{"formula": "WO3", "sg": "Pm-3m", "xc": "rVV10", "lowest q = 0 optical phonon frequency ν_opt (minus sign if imaginary) [cm-1]": -255.4}
{"formula": "hexagonal diamond Sn", "xc": "PET-OMat-S (machine-learned potential)", "lowest q = 0 optical phonon frequency ν_opt (minus sign if imaginary) [cm-1]": 30.33}